Zr-doped wurtzite Al0.75Sc0.25N with Zr on 6.25% of cation sites and charge-compensating vacancies on 2.08% of cation sites, (0001) film under -2% biaxial strain, one quasirandom Al32Sc12Zr3N48 supercell, lowest of the unconstrained polarization-reversal paths found, 48 f.u. reversed by HSE06 on r2SCAN+rVV10 geometries → calculated band-gap energy (at the transition state) 3.33 eV
rocksalt MgO with 12 Mg replaced by Be in a supercell of 16 formula units, lowest-energy config. found, stress = 0, SG C2/m by r2SCAN+rVV10 (remark: not checked against measurements; the rock-salt cell is probably only metastable; the structure is a saddle, not a minimum) → calculated band-gap energy 6.67 eV
polar orthorhombic (Pca21) HfO2 with Gd on 6.25% of the cation sites and F on 3.12% of the anion sites, stress-free, one quasi-random Hf30Gd2O62F2 cell, uniform polarization reversal with oxygen crossing the cation planes, through Pbcm by HSE06 on r2SCAN+rVV10 geometries (remark: 4f levels left out) → calculated band-gap energy (at the transition state) 5.80 eV
polar Pca2₁ HfO2 containing Ho on 6.25% of cation sites together with compensating O-site vacancies on 1.56% of O sites, fully relaxed at zero stress, one Hf30Ho2O63 special quasirandom structure, uniform switching path that exchanges the polar and spacer layers by HSE06 on r2SCAN+rVV10 geometries (remark: another path to the same state is lower; 4f levels left out) → calculated band-gap energy (at the transition state) 5.12 eV
Hf0.5Zr0.5O2 in the polar orthorhombic (Pca2₁) phase with anion-site N (3.12%) and compensating vacancies on 1.56% of the O sites, epitaxial constraint: polar phase (111), biaxial strain 0%, orientation of lowest energy for this phase, 1 SQS, Hf16Zr16O61N2 by HSE06 on r2SCAN+rVV10 geometries (remark: not checked against measurements) → calculated band-gap energy (counting any defect levels) 4.64 eV
polar orthorhombic (Pca21) Hf0.5Zr0.5O2 with Ga on 12.5% of the cation sites and compensating vacancies on 3.12% of the O sites, clamped to the polar phase's (001) plane at 0% biaxial strain, in its own lowest orientation, one quasi-random Hf14Zr14Ga4O62 cell by HSE06 on r2SCAN+rVV10 geometries (remark: not checked against measurements) → calculated band-gap energy (counting any defect levels) 5.44 eV
baddeleyite-type (P21/c) HfO2 with Ca substituting 3.12% of the cations, dopant-compensating vacancies on 1.56% of the O sites and additional uncompensated vacancies on 3.12% of the O sites, zero external stress, random alloy modelled by one Hf31CaO61 SQS by DFT-LDA (remark: not checked against measurements; a structure wasn't relaxed in its final electronic state) → calculated band-gap energy (counting any defect levels) 0.29 eV
polar o-phase of Hf0.5Zr0.5O2 (Pca2₁), epitaxial constraint: polar phase (011), biaxial strain -1%, orientation of lowest energy for this phase, 1 SQS, Hf16Zr16O64 by HSE06 on r2SCAN+rVV10 geometries (remark: not checked against measurements) → calculated band-gap energy 5.72 eV
polar Pca2₁ Hf0.5Zr0.5O2 containing Ba on 3.12% of cation sites together with compensating O-site vacancies on 1.56% of O sites, (001) film under -2% biaxial strain, one quasirandom Zr16Hf15BaO63 supercell, lowest of the unconstrained polarization-reversal paths found, 32 f.u. reversed by HSE06 on r2SCAN+rVV10 geometries → calculated band-gap energy (at the transition state) 5.50 eV
In-doped wurtzite Zn0.67Mg0.33O with In on 8.33% of cation sites and charge-compensating vacancies on 4.17% of cation sites, zero external stress, random alloy modelled by one Zn26Mg16In4O48 SQS by HSE06 on r2SCAN+rVV10 geometries (remark: this method missed its lab check) → calculated band-gap energy (counting any defect levels) 2.87 eV
Be/Si co-substituted wurtzite GaN with cation-site fractions of 12.5% Be and 12.5% Si, stress-free, one Ga36Be6Si6N48 SQS, homogeneous ferroelectric reversal along the path through the layered-hexagonal nonpolar reference by HSE06 on r2SCAN+rVV10 geometries → calculated band-gap energy (at the transition state) 2.74 eV
polar Pca2₁ ZrO2 containing Be on 3.12% of cation sites together with compensating O-site vacancies on 1.56% of O sites, biaxially strained (-2%) (001) film, single Zr31BeO63 SQS, coherent polarization reversal, O-crossing path through Pbcm (cation planes traversed) by HSE06 on r2SCAN+rVV10 geometries → calculated band-gap energy (at the transition state) 4.73 eV
La/H co-substituted polar orthorhombic Hf0.5Zr0.5O2, La at 6.25% of the cation sublattice and H at 3.12% of the anion sublattice, zero external stress, random alloy modelled by one Hf15Zr15La2O62H2 SQS by r2SCAN+rVV10 (remark: not checked against measurements) → calculated band-gap energy (counting any defect levels) 4.46 eV
wurtzite-type AlN with iron substituted on 8.33% of the cation sites, zero external stress, random alloy modelled by one Al44Fe4N48 SQS by HSE06 on r2SCAN+rVV10 geometries (remark: this method missed its lab check) → calculated band-gap energy (counting any defect levels) 3.07 eV
polar Pca2₁ Hf0.5Zr0.5O2 containing Sr on 3.12% of cation sites together with compensating O-site vacancies on 1.56% of O sites, (001) film under -3% biaxial strain, one quasirandom Zr16Hf15SrO63 supercell, lowest of the unconstrained polarization-reversal paths found, 32 f.u. reversed by HSE06 on r2SCAN+rVV10 geometries → calculated band-gap energy (at the transition state) 5.37 eV
zinc-blende-type ZnS alloyed with Mg at a cation fraction of 16.7%, zero external stress, random alloy modelled by one Zn40Mg8S48 SQS by HSE06 on r2SCAN+rVV10 geometries (remark: this method missed its lab check) → calculated band-gap energy (counting any defect levels) 3.58 eV